Computed values

Formula & System & Functional & Remark & Result \\
\hline
a 5-layer stack of WSe2 in AbA CaC AbA BaB AbA stacking & sites lettered from the bottom, anions in capitals & LDA & not checked against measurements & spacing between the facing atomic planes of layers 1 and 2 (from the bottom) 3.084 Å; spacing between the facing atomic planes of layers 2 and 3 (from the bottom) 3.091 Å; spacing between the facing atomic planes of layers 3 and 4 (from the bottom) 3.073 Å; spacing between the facing atomic planes of layers 4 and 5 (from the bottom) 3.066 Å \\
5-layer stack of BN in Ab Ca Ab Bc Ca stacking & stacking listed bottom to top, anions in uppercase & r²SCAN+rVV10 & - & spacing between the facing atomic planes of layers 1 and 2 (from the bottom) 3.275 Å; spacing between the facing atomic planes of layers 2 and 3 (from the bottom) 3.262 Å; spacing between the facing atomic planes of layers 3 and 4 (from the bottom) 3.264 Å; spacing between the facing atomic planes of layers 4 and 5 (from the bottom) 3.277 Å \\
5-layer stack of MoS2 in AbA BcB CbC BaB AbA stacking & stacking listed bottom to top, anions in uppercase & rev-vdW-DF2 & not checked against measurements & spacing between the facing atomic planes of layers 1 and 2 (from the bottom) 3.017 Å; spacing between the facing atomic planes of layers 2 and 3 (from the bottom) 3.040 Å; spacing between the facing atomic planes of layers 3 and 4 (from the bottom) 3.017 Å; spacing between the facing atomic planes of layers 4 and 5 (from the bottom) 3.041 Å \\
4-layer WS₂ with AbA BcB AbA BcB stacking & stacking listed bottom to top, anions in uppercase & rev-vdW-DF2 & not checked against measurements & spacing between the facing atomic planes of layers 1 and 2 (from the bottom) 3.051 Å; spacing between the facing atomic planes of layers 2 and 3 (from the bottom) 3.050 Å; spacing between the facing atomic planes of layers 3 and 4 (from the bottom) 3.052 Å \\